First-principles data

Calculations on Ni5Rh2Ga in P4/mmm with r2SCAN meta-GGA yield a calculated band gap of 0.00 eV.

Calculations on LiBa2Sn in Pnma with r2SCAN meta-GGA yield a shear modulus of 11 GPa and a Young's modulus of 27 GPa.

Calculations on MnFe3Co4 in Im-3m with r2SCAN meta-GGA yield a largest atomic moment of 3.30 μB, a magnetisation of 2.39 T, a size of the spin polarisation at Fermi level of 63 % and a lead of parallel spins over the best other order of 198 meV per magnetic atom.

Calculations on ZrSb in Cmcm with r2SCAN meta-GGA yield a volume of 24.1 Å³ per atom.

Calculations on Gd3Bi3Cd2TeO13 in C2/m with r2SCAN meta-GGA yield a volume of 17.7 Å³ per atom.

Calculations on HfAl2Ge(101) in I4/mmm with r2SCAN meta-GGA yield a work function of 4.26 eV.

Calculations on SbTe5 in C2221 with r2SCAN+D4 yield a shear modulus of 8 GPa and a Young's modulus of 19 GPa.

With HSE06 hybrid DFT, we obtain for TeO3 in R-3c a formation energy of -0.78 eV per atom. As measured, it has a formation enthalpy of -348 kJ/mol, or -0.902 eV/atom (298 K).

Calculations on Bi3Sb2Br2 in R-3m with r2SCAN+D4 yield a calculated band gap of 0.00 eV.

Calculations on Pb12Ti11RuO35F in Fmm2 with r2SCAN meta-GGA yield a volume of 13.0 Å³ per atom.

With r2SCAN meta-GGA, we obtain for Ba3InN3 in P63/m a volume of 24.1 Å³ per atom.

With r2SCAN meta-GGA, we obtain for HfSn4O10(100) in Cmmm a surface energy of 1.28 J/m².

With DD-RSH-CAM with spin-orbit coupling, we obtain for Mg2CdSeS2 in Cmc21 a calculated band gap of 4.25 eV.

With G0W0 from r2SCAN, we obtain for dolomite-type SrSn(BO3)2 in R-3 a calculated band gap by G0W0 of 7.02 eV.

Calculations on KSm3Cu8Si6As2 in P4/mmm with r2SCAN meta-GGA yield a density of 6.37 g/cm³ and a states at Fermi level of 0.332 per eV per atom.

With r2SCAN meta-GGA, we obtain for K2F in P63/mmc a volume of 32.1 Å³ per atom.